compound; system; theory; remark; result
glassy InGaZnO₄; one Ar atom, site of lowest insertion energy in one supercell, nearest atom of the unperturbed glass 2.1 Å from its center, tightest contact Ar–O 2.70 Å; r2SCAN on r2SCAN+rVV10 geometries; "not checked against measurements; a learned potential made the glass; bonds of the glass change"; solution energy (relative to the free gas, negative if bound) 1.94 eV
AlN(10-10), with one NH2 on each top Al and one H on each top N; "band of the Al-N stretch of NH2 bonded to Al (mixed with the motion of the slab's own bonds; the lower in wavenumber of 2 such; 5 modes per cell) at the reacting site before the step N-H* + HfCl4 → N-HfCl3* + HCl, 0.9 nm² cell"; r2SCAN+rVV10; -; "intensity-weighted harmonic frequency ΣI_iω_i/ΣI_i 714 cm-1; ω_harm (D in place of H) 684 cm-1"
bare In0.5Ga0.5As(110); O atom (bonded to O, and to As of the surface) of intact adsorbed O3, coverage 0.69 per nm²; HSE06 ΔSCF on r2SCAN+rVV10 geometries; "its lab check passed, but had no case like this; the alloy is an ordered stand-in; at best metastable, as a reacted form is lower; less sure, as electrons probably drifted into a level that the hole pulls down"; O 1s core ionization energy (relative to the vacuum level of the surface with no adsorbate, calibrated using one experimental peak) 536.68 eV
gas-phase protolysis AlH(CH3CH(CH3)O)(CH3) + H2 → AlH2(CH3CH(CH3)O) + CH4; -; PW6B95-D3(BJ)//ωB97X-D3(BJ); the same calculation in ωB97M-V missed its lab check on activation energies; Δ‡H at 298 K (singlet PES, referenced to separated reactants) 128.9 kJ mol⁻¹